1. YAG (Y3Al5O12) (Ia-3d), Mg on Al's site, on the 16a site with 6 O neighbours at a mean 1.92 Å, in the growth that favours it most, with chemical potentials relative to the elements of -4.85 eV for Mg and -6.85 eV for Al: r²SCAN with HSE06 band edges + a polaron self-interaction correction (remark: not checked against measurements) defect formation energy at the valence band maximum (q = 0) 1.88 eV
2. CoSi (#198), free-standing (100) slab, 1.75 nm thick,, 32 atomic layers, both faces Co/Si-terminated and cut 0.87 Å above the next Co/Si layer: r²SCAN (remark: this method missed its lab check on elements' work functions; magnetic here, unlike the bulk, perhaps spuriously) electron work function 4.51 eV
3. gaseous ZnCpMe, name: (cyclopentadienyl)(methyl)zinc: ωB97M-V//ωB97X-D3(BJ) C 2p character of the vertically ionized orbital 95 %, √⟨r²⟩ of the orbital emptied upon vertical ionization 1.7 Å
4. ZnInGaO$_{4}$ (#160), substitutional Co impurity at the Ga site, ordered model, neutral, 2 unpaired electrons, 1e20 defects/cm³: PBEsol (partly with r²SCAN force constants) + T-matrix and Boltzmann transport (remark: the same calculation in r2SCAN missed its lab check; leaves out scattering by the defect's spin or reorientation; the real, disordered material conducts heat much less well) defect contribution to the mean phonon scattering rate at 0.5 THz 0.0023 ns⁻¹, defect contribution to the mean phonon scattering rate at 1 THz 0.030 ns⁻¹, defect contribution to the mean phonon scattering rate at 1.5 THz 0.14 ns⁻¹, defect contribution to the mean phonon scattering rate at 2 THz 0.42 ns⁻¹, defect contribution to the mean phonon scattering rate at 3 THz 7.5 ns⁻¹, defect contribution to the mean phonon scattering rate at 4 THz 7.8 ns⁻¹
5. beta-Ga2O3 (C2/m), N on O's site, charge 0, spin 1/2, on the O site with 3 Ga at a mean 1.87 Å, about Cs symmetry, nucleus: O with 3 Ga at 1.84 to 1.95 Å, 2.95 Å from the atom with the most spin: r²SCAN on HSE06 geometries ¹⁷O NQCC 6.06 MHz, local spin population from Voronoi analysis 0.028 electrons
6. one adsorbed F atom on an Cu(111) substrate: transition-state theory on RPBE with r²SCAN+rVV10's prefactor (remark: the same calculation in r2SCAN+rVV10 missed its lab check on barriers; only a scale, as the barrier is under 3 kT) jump rate per path along the easiest diffusion direction at 25 °C 2.6e+11 s⁻¹, jump rate per path along the easiest diffusion direction at 100 °C 4.4e+11 s⁻¹, jump rate per path along the easiest diffusion direction at 250 °C 8.1e+11 s⁻¹, jump rate per path along the easiest diffusion direction at 400 °C 1.1e+12 s⁻¹
7. amorphous SiO$_{2}$ surface with an OH density of 4.1 nm⁻², bis(cyclopentadienyl)dimethylhafnium adsorbed on a full inhibitor layer of trimethoxy(propyl)silane (bound by Si(nPr)(OMe)3 + H* → SiC5H13O2* + CH4O; 2.8 per nm²), less one molecule per cell,, 1.45 nm² cell: r²SCAN+rVV10 (remark: one patch of a glass that a learned potential made; the slab has a lower form) d$_{min}$(H_molecule–O_inhibitor) 2.39 Å, Δz of the precursor's Hf from the undisturbed layer's top heavy atom, positive above it 0.9 Å, net Bader charge of the adsorbed molecule 0.01 e
8. adsorbed BCl$_{3}$ on the clean (001) surface of C54-TiSi$_{2}$, coverage 0.64 per nm², intact: r²SCAN+rVV10 (remark: the thin slab distorts; the surface is metastable, as it has a lower form) net Bader charge of the adsorbate -1.32 e, ΔΦ$_{ads}$ 0.26 eV